Ba2Cu2CoO2S2(1 0 5) slab in No. 139, top layer a half-occupied layer of O, then Cu, from the bulk band edges
functional: HSE06
VBM depth below vacuum: 4.13 eV

Y5Co2O12(0 1 0) slab in No. 1, top layer 2 Y, then 4 O, from the bulk band edges
functional: r²SCAN+U
VBM depth below vacuum: 4.00 eV

Ba3Ho4O9(10-11) slab in No. 155, top layer O, then O and Ba, from the bulk band edges
functional: r2SCAN
remark: 4f levels left out
VBM depth below vacuum: 4.78 eV

CrH16C8O2Br2(0 1 0) slab in No. 2, top layer a half-occupied layer of H, then a half-occupied layer of H and HC, from the bulk band edges
functional: HSE06
VBM depth below vacuum: 4.48 eV

Na2ZnB6O11(1 0 0) slab in No. 15, top layer a half-occupied layer of ZnO, then O, from the bulk band edges
functional: HSE06
VBM depth below vacuum: 8.07 eV

Han purple (BaCuSi2O6) in No. 139, (0 0 1) face, top layer a half-occupied layer of Ba, then CuO4, from the bulk band edges
functional: r2SCAN
VBM depth below vacuum: 3.52 eV

BaHfN2 in P4/nmm, (001) surface, ending in Ba over N, from the bulk band edges
functional: r2SCAN
VBM depth below vacuum: 2.03 eV

Ba3Fe2O6(1 0 1) slab in No. 139, top layer FeO, then O, from the bulk band edges
functional: r²SCAN+U
VBM depth below vacuum: 4.52 eV

RhSbO4(1 0 1) slab in No. 109, top layer O, then RhO2, from the bulk band edges
functional: r2SCAN
VBM depth below vacuum: 6.90 eV

RbNdW2O8(1 1 0) slab in No. 15, top layer O, then 2 O, from the bulk band edges
functional: HSE06
remark: 4f levels left out
VBM depth below vacuum: 8.27 eV

Mg4B6O13(1 1 0) slab in No. 217, top layer a half-occupied layer of B, then 2 O, from the bulk band edges
functional: HSE06
VBM depth below vacuum: 8.64 eV

Li4UO5 in I4/m, (101) surface, ending in Li over O, from the bulk band edges
functional: HSE06
VBM depth below vacuum: 6.07 eV

BaTe2(0 0 1) slab in No. 62, top layer Te, then Te, from the bulk band edges
functional: HSE06
VBM depth below vacuum: 5.49 eV

Sm(NH2SO3)3·H2O in P-1, (010) surface, ending in H over N, from the bulk band edges
functional: HSE06
remark: 4f levels left out
VBM depth below vacuum: 8.08 eV

K3Ta2S11 in C2/c, (11-1) surface, ending in KS over KS and S, from the bulk band edges
functional: r²SCAN+rVV10
VBM depth below vacuum: 4.78 eV

Ni(BF4)F(1 0 0) slab in No. 15, top layer F, then NiBF3, from the bulk band edges
functional: r²SCAN+U
VBM depth below vacuum: 8.46 eV

Pb7SnTe8 in Fm-3m, (311) surface, ending in 2 Pb (out of Pb3Sn) over half a plane of Te, half a plane of Pb and 4 Te, from the bulk band edges
functional: r²SCAN+rVV10
VBM depth below vacuum: 3.99 eV

α-ZnP2(0 0 1) slab in No. 96, top layer Zn, then P, from the bulk band edges
functional: r2SCAN
VBM depth below vacuum: 5.10 eV

SrHf(BO3)2 in R-3, (0001) surface, ending in half a plane of Sr over BO3, from the bulk band edges
functional: HSE06
VBM depth below vacuum: 5.84 eV

CaGe4O9(0 0 1) slab in No. 5, top layer O, then Ge, from the bulk band edges
functional: HSE06
VBM depth below vacuum: 9.03 eV

tetragonal CaTiO3 perovskite(1 0 0) slab, top layer O, then CaTiO, from the bulk band edges
functional: r2SCAN
VBM depth below vacuum: 6.59 eV

Ge8Se7S in P-1, (1-12) surface, ending in 4 Se over Se3S, from the bulk band edges
functional: r²SCAN+rVV10
VBM depth below vacuum: 5.31 eV

K3OCl(1 0 0) slab in No. 62, top layer 2 K, then Cl, from the bulk band edges
functional: r²SCAN+rVV10
remark: The ionisation energy lies outside the usual range, so it may be wrong
VBM depth below vacuum: 1.52 eV

ordered Hf0.5Zr0.5S3(0 0 1) slab in No. 6, top layer 2 S, then Zr, from the bulk band edges
functional: HSE06
VBM depth below vacuum: 6.43 eV

MnWF6(01-12) slab in No. 148, top layer F, then 2 F, from the bulk band edges
functional: HSE06
VBM depth below vacuum: 6.70 eV

BaY2NiO5(0 1 0) slab in No. 71, top layer 2 O, then BaY2NiO, from the bulk band edges
functional: r²SCAN+U
VBM depth below vacuum: 5.54 eV

LiMn2O4(1 0 0) slab in No. 12, top layer Li, then 2 O, from the bulk band edges
functional: r²SCAN+U
VBM depth below vacuum: 4.78 eV

Bi2TeO6(0 0 1) slab in No. 64, top layer a half-occupied layer of Bi2Te, then O, from the bulk band edges
functional: r2SCAN
VBM depth below vacuum: 5.48 eV

ordered MoSe1.5S0.5(0001) slab in No. 187, top layer S, then Mo, from the bulk band edges
functional: HSE06
VBM depth below vacuum: 5.51 eV

ordered Sr0.5Ca0.5ZnF4(1 0 1) slab in No. 82, top layer SrF, then F, from the bulk band edges
functional: HSE06
VBM depth below vacuum: 8.24 eV

Ag2GeTe2Se(1 0 0) slab in No. 36, top layer Te, then Ag, from the bulk band edges
functional: r²SCAN+rVV10
VBM depth below vacuum: 4.99 eV

Gd5Y11O24(0 1 -1) slab in No. 1, top layer O, then GdO, O and Y2O, from the bulk band edges
functional: r2SCAN
VBM depth below vacuum: 5.07 eV